{"compound": "gaseous Sc(PH2)Br2", "method": "ωB97X-D3(BJ)", "permanent dipole moment [D]": 0.71}
{"compound": "monoclinic (P21/c) Hf0.5Zr0.5O2 with Ga on 12.5% of the cation sites and compensating vacancies on 3.12% of the O sites", "system": "clamped to the polar phase's (111) plane at 0% biaxial strain, in its own lowest orientation, one quasi-random Hf14Zr14Ga4O62 cell", "method": "r2SCAN+rVV10", "remark": "not checked against measurements; the monoclinic phase is strongly distorted", "total energy relative to the ferroelectric orthorhombic (Pca2_1) film [meV per formula unit]": 25.2}
{"compound": "a-In-Ga-O (cation ratio In:Ga = 1:2)", "system": "O atom (bonded to 2 In and 1 Ga; 3.97 Å from the defect) at an O vacancy (charge +2; the missing O was bonded to 2 In and 1 Ga; nearest metals In at 2.1 Å, Ga at 2.2 Å, In at 2.5 Å, In at 2.9 Å and In at 3.1 Å)", "method": "DFT (r2SCAN)", "remark": "such values missed their lab check; a learned potential made the glass; includes a lasting rearrangement of the glass", "C_Q(¹⁷O) [MHz]": 3.66, "asymmetry parameter η of the electric field gradient tensor": 0.28}
{"compound": "α-CaF2", "system": "Pd interstitial defect, atoms exchanged with reservoirs of the pure elements", "method": "rev-vdW-DF2 with HSE06 band edges", "remark": "a lower state may be missing; not checked against measurements", "midgap formation energy [eV]": 4.80, "most stable charge state with the Fermi level at midgap [e]": 1}
{"compound": "α-cristobalite SiO2(101) with 4.9 single silanols per nm²", "system": "band of the bend of OH bonded to Ge (the lower in wavenumber of 2 such; one mode per cell) at the reacting site after the step Ge-O-H* + HfCl4 → Ge-O-HfCl3* + HCl (earlier: GeCl4 binds at O-H and loses Cl as HCl, then H2O replaces the grafted group's Cl with OH, releasing HCl (three times)), 1.6 nm² cell", "method": "DFT (PBEsol)", "remark": "not checked against measurements; the product may have lower forms", "IR intensity per cell with the field normal to the surface [km/mol]": 1.7}
{"compound": "monoclinic ZrO2", "space_group": "P21/c", "system": "Nb on Zr's site next to Sr on Zr's site, charge 0, spin 1/2, about C1 symmetry, nucleus: Nb with 7 O at 1.83 to 2.30 Å, part of the defect, 3.92 Å from the atom with the most spin", "method": "DD-PBE0 on HSE06 geometries", "remark": "not checked against measurements; this charge is never the stable one; the sign means little, as η is near 1", "nuclear quadrupole coupling constant for niobium-93 [MHz]": 85.1}
{"compound": "a-In-Ga-O (cation ratio In:Ga = 1:5)", "system": "Ga atom (bonded to 4 O; 2.67 Å from the defect) at interstitial H (charge -1; as H on metal; nearest metals Ga at 1.5 Å, Ga at 2.6 Å, Ga at 2.7 Å, In at 2.8 Å and Ga at 3.1 Å)", "method": "HSE06 on r2SCAN geometries", "remark": "such values missed their lab check; a learned potential made the glass; usually not the lowest form at this charge; includes a lasting rearrangement of the glass", "⁷¹Ga QCC (C_Q) [MHz]": 20.2}
{"compound": "Sn–N bond cleavage in Sn(OH)3-NHSn(OH)3 (a cluster model of an oxidized tin nitride surface) by HCl in aqueous solution", "system": "via initial addition of the incoming ligand to the metal, 1 M etchant as a preformed complex, 3 added explicit waters", "method": "LC-ωPBE-D3(BJ)/SMD//B3LYP-D4", "remark": "this method missed its lab check; the change with temperature is unreliable; the metal has fewer neighbors than in many solids, so may react far more easily than its film; the metal may hold too few waters; ωB97M-V's barriers on metals are below measured ones; forms with a further bridge, which can be much lower, were left out", "per-bond log10 TST rate (rate in s⁻¹) for 1 M preassociated etchant at T = 80 °C": 1.9}